Computed values

- C$_{15}$H$_{17}$NO$_3$ (P2$_1$, no. 4): r2SCAN+rVV10 ρ 1.34 g cm⁻³
- Ga$_5$In$_3$Ba$_2$ (P$\bar{4}$m2, no. 115): DFT (r2SCAN) ρ 6.32 g cm⁻³
- Ga$_6$InZn$_2$ (P4/mmm, no. 123): DFT (r2SCAN) ρ 6.68 g cm⁻³
- CuIrMg$_2$ (P4/mmm, no. 123): DFT (r2SCAN) (remark: elastically unstable) ρ 8.53 g cm⁻³
- Ba6AuN (P-31m): r2SCAN+rVV10 (remark: elastically unstable) ρ 4.30 g cm⁻³
- InK$_2$P$_2$S$_7$ (C2/m, no. 12): r2SCAN+rVV10 (remark: elastically unstable) ρ 2.62 g cm⁻³
- Sr2PdScO6 (P21/c): DFT (r2SCAN) ρ 5.54 g cm⁻³
- K4BaSi3O9 (Ama2): DFT (r2SCAN) ρ 3.20 g cm⁻³
- Sn$_3$AlPt$_4$Ca$_2$ (P$\bar{4}$m2, no. 115): DFT (r2SCAN) ρ 9.67 g cm⁻³
- Zr2V2Ru (I4/mmm): DFT (r2SCAN) ρ 7.42 g cm⁻³
- C$_{14}$H$_{14}$Cl$_2$N$_4$Pb (P2/c, no. 13): r2SCAN+rVV10 ρ 2.10 g cm⁻³
- AlAu$_4$Cu$_2$Sb (R$\bar{3}$m, no. 166): DFT (r2SCAN) (remark: elastically unstable) ρ 12.9 g cm⁻³
- Pt$_4$Pd$_5$ (I4/mmm, no. 139): DFT (r2SCAN) (remark: elastically unstable) ρ 15.9 g cm⁻³
- Ga$_3$Pt$_4$Ba$_2$Si (P$\bar{4}$m2, no. 115): DFT (r2SCAN) (remark: elastically unstable) ρ 10.4 g cm⁻³
- Cr$_2$Ti$_3$Ge$_3$ (P6$_3$/mcm, no. 193): DFT (r2SCAN) ρ 6.40 g cm⁻³
- Pt$_2$Pd$_4$La$_2$B (I4/mmm, no. 139): DFT (r2SCAN) (remark: elastically unstable) ρ 11.6 g cm⁻³